Task: estimate the PET-MAD-S 1.6 (machine-learned potential) result for InCdLa [No. 186].
Answer: K_0 60 GPa

Task: estimate the HSE06 result for CoNiCu3 [Imm2].
Answer: magnetic moment 0.53 μB per atom

Task: estimate the PBEsol result for In₃AuZr₂ [No. 166] (in the Zr₂AuAl₃ lattice).
Answer: density of states within about 0.2 eV of the Fermi energy 0.389 states/eV per atom

Task: estimate the r²SCAN+rVV10 result for MgAg2GeSe4 [Fmm2].
Answer: median of the optical transition energies 4.696 eV

Task: estimate the PBEsol+DMFT result for Nb₄O₅ [No. 137].
Answer: maximum dynamically screened moment of a d shell in the paramagnetic state 0.110 μB, max. d-shell μ_inst 1.576 μB and quasiparticle mass renormalization 1.143

Q: What does r2SCAN give for FeYSi [No. 62]?
A: The density of states within about 0.4 eV of the Fermi energy is 0.995 states/eV per atom.

Q: What does PBEsol give for In₄Cu₃ [No. 12]?
A: The enthalpy of formation is 0.02 eV atom⁻¹.

Q: What does PBEsol give for W₂V₆Ti₃Ta [No. 166] (R-3m-type order, 38% pairs of dissimilar atoms)?
A: The density of states within about 0.4 eV of the Fermi energy is 1.504 states/eV per atom and the configurational energy (R3m ordering taken as zero) is -0.152 meV per atom.

Q: What does PBEsol give for AuNi₂Pd₉ [No. 123]?
A: The average volume per atom is 14.1 A^3/atom.

Task: estimate the HSE06+D3 result for C₈H₆O₄S₂W [No. 2] (at 2 GPa).
Answer: d_max from O to its first coordination shell 1.148 angstrom and volumetric strain -13.24 %

Task: estimate the LDA result for C6H16B2Cl4N2 [P-1] (+4.5% biaxial strain in the (001) plane).
Answer: computed direct band gap 5.981 eV

Task: estimate the PET-OMAD-S+D3(BJ) (machine-learned potential) result for Rb4Te3Se [Pm] (-1.5% biaxial strain in the (001) plane).
Answer: strain energy per atom 2.024 meV per atom and mean in-plane stress (negative in compression) -0.680 GPa

Q: What does PET-OMat-S+D3(BJ) (machine-learned potential) give for C₁₅H₁₀O₂ [No. 2] (at 2 GPa) (remark: without LO-TO splitting)?
A: The highest optical phonon frequency at Γ is 3177 cm⁻¹.

Task: estimate the r²SCAN-L result for BaYPd4 [F-43m].
Answer: enthalpy of formation -0.59 eV atom⁻¹

Task: estimate the r2SCAN result for AgLaC [No. 129] (in the LaAgO lattice).
Answer: mean nearest-neighbour distance 2.617 angstrom and mean C-site bond distance (CN = 4) 2.426 angstrom

Task: estimate the r²SCAN+D3(BJ) result for Kr (krypton) [No. 194] (-1% axial strain in the [1-100] direction) (remark: doubtful: two programs disagree under rVV10).
Answer: hole effective mass m_h* harmonically averaged over directions 2.239 m_e

Q: What does PBEsol give for UCaSi₄ [No. 15]?
A: The density is 5.873 g/cc, the mean nearest-neighbour distance is 2.541 angstrom, the cell parameter a is 7.964 angstrom, the lattice parameter b is 7.965 angstrom, the c-axis length is 14.45 angstrom and the conventional-cell β is 105.5 deg.

Task: estimate the PBEsol result for Ta4Ga3Al [Pmm2].
Answer: Debye temperature from elastic constants 333.5 K

Q: What does r²SCAN+D3(BJ) give for C₅H₈N₄O₄ [No. 9] (at 2 GPa)?
A: The computed band-gap energy is 3.68 eV.

Task: estimate the PBE0 result for CaSiF₆ (calcium silicofluoride) [No. 148] (-1% axial strain in the [0001] direction).
Answer: energy at which optical absorption first reaches 10 per micrometre 11.41 eV, R(589 nm) 2.117 %, real part of the complex refractive index at 589 nm 1.341, extinction coefficient κ (λ = 589 nm) 0.000, real part of the complex refractive index at 193 nm 1.380 and extinction coefficient κ (λ = 193 nm) 0.000

Task: estimate the PBEsol result for MnFeCo3Ni3 [Cccm].
Answer: magnetic moment 1.37 μB per atom

Q: What does CHGNet 0.3.0 (machine-learned potential) give for Ru₂BaSiP [No. 107] (-3% uniaxial deformation along [001], cell otherwise fixed)?
A: The strain energy per atom is 3.680 meV per atom and the σ_uniaxial (tensile > 0) is -1.936 GPa.

Q: What does HSE06 give for AlInCdSe₄ [No. 82] (in the MgInAlSe₄ lattice)?
A: The computed band-gap energy is 2.41 eV.

Task: estimate the PET-OMat-S (machine-learned potential) result for L12 PtFe₃.
Answer: K_0 133 GPa

Task: estimate the WC result for Ag₅Hf₂ [No. 139].
Answer: density of states within about 0.2 eV of the Fermi energy 0.351 states/eV per atom

Q: What does TASK give for ZnCaSiGeN₄ [No. 82]?
A: The computed band-gap energy is 3.52 eV.

Q: What does HSE06 give for Co₂Pd₃ [No. 65]?
A: The magnetic moment is 1.06 μB per atom.

Q: What does PBEsol give for ordered Co₃Al₂.₅Ga₁.₅ [No. 6] (Pm-type order, 58% pairs of dissimilar atoms)?
A: The enthalpy of formation is -0.44 eV atom⁻¹.

Q: What does MACE-MPA-0 (machine-learned potential) give for AuRuF₆ [No. 148] (remark: without LO-TO splitting)?
A: The highest optical phonon frequency at Γ is 518 cm⁻¹.

Q: What does PBEsol give for Mn₈TaZr₃ [No. 160] (ferromagnetically ordered)?
A: The average volume per atom is 13.6 A^3/atom.

Task: estimate the PET-OMat-S (machine-learned potential) result for Al₂Ni₃Y [No. 65].
Answer: average volume per atom 14.9 A^3/atom

Task: estimate the EAM (force field) result for CuFeNiCo [No. 25] (+1.5% isotropic strain within the (001) plane).
Answer: average volume per atom 11.6 A^3/atom